First-principles data

HSEsol predicts that ZrTaHf6 (space group Amm2) has a theoretical band gap of 0.0 eV. DFT-LDA predicts that GaS (space group P63/mmc) (starting prototype: wurtzite) has a theoretical band gap of 0.0 eV. In experiments on GaS (phase not stated), the band gap is 2.53 eV (single crystal, 298 K, indirect).